First-principles data

At the MEAM (force field) level, the (100) facet of Co$_{2}$Pt (space group Pnma) (7.7 Å film) shows a surface energy σ of 2.3 J/m^2. According to r2SCAN+D3(BJ), the (100) facet of CaRh$_{2}$GeP (space group I4mm) (10.1 Å film) has a surface energy σ of 1.7 J/m^2. According to GGA-PBEsol, the (100) facet of TiTaMo$_{4}$ (space group Cmmm) (4.4 Å film) has a surface energy σ of 3.0 J/m^2. According to AM05, the (100) surface of Pt4Ni3Sn (space group I4/mmm) (9.7 Å film) (remark: doubtful: it includes the strain energy of another functional's geometry) has a surface energy σ of 2.2 J/m^2.